Simulation summary

[PBEsol] Y4Ni2InSn4 (P-1), neutral Y vacancy (16-fold site), 33-atom cell: density of electronic states g(E) within roughly 0.4 eV on either side of the Fermi level = 0.547 states/eV per atom
[BLYP] Ba2Zn3HgAl2Ge2 (C2): density of electronic states g(E) within roughly 0.4 eV on either side of the Fermi level = 0.318 states/eV per atom
[r²SCAN] Nb2IrRh (P4/mmm): density of electronic states g(E) within roughly 0.4 eV on either side of the Fermi level = 0.796 states/eV per atom
[vdW-DF-cx] B20 PtAl (P213), cobalt incorporated on the platinum sublattice, on 1 of 32 sublattice sites (remark: doubtful): density of electronic states g(E) within roughly 0.4 eV on either side of the Fermi level = 0.248 states/eV per atom
[HSE06] Ca2Rh (Fm-3m): density of electronic states g(E) within roughly 0.4 eV on either side of the Fermi level = 0.508 states/eV per atom
[vdW-DF3-opt2] HfW2TiO8 (Imm2), nitrogen incorporated on the oxygen sublattice (site 1 of 4), 12.5% N doping: density of electronic states g(E) within roughly 0.4 eV on either side of the Fermi level = 0.549 states/eV per atom
[r²SCAN] Rh (Fm-3m): density of electronic states g(E) within roughly 0.4 eV on either side of the Fermi level = 1.371 states/eV per atom
[HISS] WRu3CoSi5 (P4mm): density of electronic states g(E) within roughly 0.4 eV on either side of the Fermi level = 0.320 states/eV per atom
[r2SCAN+D4] Au6Si (P4/mmm), neutral silicon-site vacancy, cell size N_atoms = 28: density of electronic states g(E) within roughly 0.4 eV on either side of the Fermi level = 0.283 states/eV per atom
[TM] Cu2In2Sb (C2/m), platinum incorporated on the copper sublattice, on 1 of 12 sublattice sites: density of electronic states g(E) within roughly 0.4 eV on either side of the Fermi level = 0.410 states/eV per atom
[mBEEF] Ta3NbC2N2 (P3m1), neutral niobium-site vacancy, cell size N_atoms = 32: density of electronic states g(E) within roughly 0.4 eV on either side of the Fermi level = 0.468 states/eV per atom
[TM] fluorite-type PtAl2 (Fm-3m), Ti substituting for Pt, 1 in 8: density of electronic states g(E) within roughly 0.4 eV on either side of the Fermi level = 0.510 states/eV per atom
[r2SCAN+D3(BJ)] La6IrTe2 (P31m): density of electronic states g(E) within roughly 0.4 eV on either side of the Fermi level = 0.953 states/eV per atom
[LDA] Pd, substitutional calcium atom, on 1 of 27 sublattice sites: density of electronic states g(E) within roughly 0.4 eV on either side of the Fermi level = 1.615 states/eV per atom
[OFR2] Au3InGaSn (P21/m), neutral gold-site vacancy (next to 3 Au, 3 Ga, 3 In and 1 Sn), cell size N_atoms = 24: density of electronic states g(E) within roughly 0.4 eV on either side of the Fermi level = 0.357 states/eV per atom
[vdW-DF2] Ni3CuAl4 (Im-3m), neutral O interstitial, 32-atom cell: density of electronic states g(E) within roughly 0.4 eV on either side of the Fermi level = 0.312 states/eV per atom
[LDA] LaTiAlGe2 (I-4m2), tungsten incorporated on the titanium sublattice, on 1 of 5 sublattice sites: density of electronic states g(E) within roughly 0.4 eV on either side of the Fermi level = 0.782 states/eV per atom
[HSE06+D3(BJ)] HfSnS2Te2 (P-3m1): density of electronic states g(E) within roughly 0.4 eV on either side of the Fermi level = 0.154 states/eV per atom
[HSE06] Ti6NO (R-3): density of electronic states g(E) within roughly 0.4 eV on either side of the Fermi level = 0.380 states/eV per atom
[HSE06] Nb3W6Ta2Mo (Immm): density of electronic states g(E) within roughly 0.4 eV on either side of the Fermi level = 0.511 states/eV per atom, energy of mixing ΔE_mix (reference states: NbW2Mo and NbW2Ta, both in space group Immm) = -4.646 meV/atom
[HSE06] TaCoNiAl (F-43m), niobium incorporated on the tantalum sublattice, on 1 of 8 sublattice sites: density of electronic states g(E) within roughly 0.4 eV on either side of the Fermi level = 0.390 states/eV per atom, near-E_F spin polarization = -21.86 %, net μ_spin per cell = 17.36 μB, maximum site-projected spin moment = 1.750 μB
[r²SCAN] Mo3Pd13 (Amm2), neutral molybdenum-site vacancy (next to 1 Mo and 11 Pd), cell size N_atoms = 32: density of electronic states g(E) within roughly 0.4 eV on either side of the Fermi level = 0.928 states/eV per atom
[BEEF-vdW] V2W3CN4 (P3m1), neutral vanadium-on-tungsten antisite (site 3 of 3), cell size N_atoms = 40 (remark: doubtful: the average over energy may be far from the value at the Fermi level itself, and can even change the other way): density of electronic states g(E) within roughly 0.4 eV on either side of the Fermi level = 0.395 states/eV per atom
[r2SCAN+SOC] BaSr2Pd (Cmcm): density of electronic states g(E) within roughly 0.4 eV on either side of the Fermi level = 0.718 states/eV per atom
[r²SCAN] Hf2Ti3Si4 (P21/c): density of electronic states g(E) within roughly 0.4 eV on either side of the Fermi level = 0.555 states/eV per atom
[HSE06] Mo4MnB2Si (Fmmm), neutral B-on-Si antisite, 32-atom cell (remark: not the ground state): density of electronic states g(E) within roughly 0.4 eV on either side of the Fermi level = 0.383 states/eV per atom, near-E_F spin polarization = 23.39 %, net μ_spin per cell = 11.93 μB, maximum site-projected spin moment = 3.386 μB
[r²SCAN] TiMnGe (Ima2), hafnium incorporated on the titanium sublattice (11-fold site), on 1 of 12 sublattice sites (remark: doubtful): density of electronic states g(E) within roughly 0.4 eV on either side of the Fermi level = 0.414 states/eV per atom, near-E_F spin polarization = 6.52 %, net μ_spin per cell = 31.2 μB, maximum site-projected spin moment = 3.508 μB
[PBEsol] Cu2AlTeSe2 (Cmc21): density of electronic states g(E) within roughly 0.4 eV on either side of the Fermi level = 0.504 states/eV per atom, isotropic shear modulus μ (Hill approximation) = 20.06 GPa, modulus of elasticity (Hill average) = 54.82 GPa, ν_VRH = 0.367, longitudinal wave velocity of the polycrystalline aggregate = 4.191 km/s, S-wave velocity of the polycrystalline material = 1.923 km/s
[PBEsol] BaMg4Ge3 (P4/mmm), neutral magnesium-site vacancy, cell size N_atoms = 32: density of electronic states g(E) within roughly 0.4 eV on either side of the Fermi level = 0.238 states/eV per atom
[SOGGA] Mg2AgGa8 (Cmmm), tin incorporated on the gallium sublattice (site 3 of 3), on 1 of 24 sublattice sites: density of electronic states g(E) within roughly 0.4 eV on either side of the Fermi level = 0.358 states/eV per atom
[r²SCAN] Ru2GaB (P21/m), zinc incorporated on the gallium sublattice, on 1 of 8 sublattice sites: density of electronic states g(E) within roughly 0.4 eV on either side of the Fermi level = 0.380 states/eV per atom
[PBEsol] Hf3ZrN2 (P-3m1), tungsten incorporated on the zirconium sublattice, on 1 of 6 sublattice sites: density of electronic states g(E) within roughly 0.4 eV on either side of the Fermi level = 0.646 states/eV per atom